DFT results

## a 2-atom Au cluster on W(110), with half a layer of O in threefold hollows (2×1), lowest flat-lying form
r²SCAN+rVV10 results
closest Au···Au contact within the cluster: 2.83 Å
d_min to surface W: 2.72 Å
cluster charge by Bader (QTAIM) partitioning: -0.65 e
net Hirshfeld spin moment of the cluster: 0.0 μB
adhesion energy of the cluster to the support, without cluster relaxation energy (positive = attractive): 5.15 eV

## 1T-SnS2-monolayer-supported Au5 cluster, energetically preferred 3D or upright adsorption geometry
r²SCAN+rVV10 results
closest Au···Au contact within the cluster: 2.62 Å
d_min to surface S: 2.29 Å
cluster charge by Bader (QTAIM) partitioning: 0.23 e
net Hirshfeld spin moment of the cluster: 0.0 μB
adhesion energy of the cluster to the support, without cluster relaxation energy (positive = attractive): 3.42 eV